{"compound": "Cu₂₃ZnAs₇PoS₃₂", "space_group": "P1, no. 1", "method": "r2SCANh", "formation enthalpy [eV per atom]": -0.31}
{"compound": "(101̄3)-oriented AlSiTe₃ surface", "space_group": "P3̄1m, no. 162", "method": "r2SCAN+D4", "E_surf [J/m2]": 0.22}